- Ni3Ag4 in I4/mmm, on the lattice of Ni3Cu4: PBEsol mean NN distance 2.404 angstrom, average of the 12 shortest interatomic distances from the Ag site 2.538 angstrom